DFT results

PBEsol on HSE06 geometries gives Sn on Ge's site next to interstitial H in diamond-cubic Ge in Fd-3m (at the measured lattice, charge 0, spin 1/2, about C3v symmetry, nucleus: Ge with 1 H at 1.64 Å, 3 Ge at 2.45 Å and 1 Sn at 2.84 Å, 2.84 Å from the atom with the most spin) (remark: this charge is never the stable one; not a gapped ground state in this method; sensitive to the k-mesh; rough, as it's sensitive to the k-mesh; the isotropic part lacks core polarization) an isotropic ⁷³Ge hyperfine coupling a of 1.59 MHz and an axial ⁷³Ge hyperfine coupling b (A∥ = a + 2b) of 0.22 MHz.
RPBE//rev-vdW-DF2 predicts that CH2OH/Ru(0001) precovered with dmpd at a density of 1.3 nm⁻² (1.59 nm² cell, dmpd: 2,4-dimethylpentadienyl) (remark: the same calculation in rev-vdW-DF2 missed its lab check on clean surfaces; the clean surface's cell may differ in width) has a change in adsorption energy from the clean surface (positive if weaker) of 0.10 eV.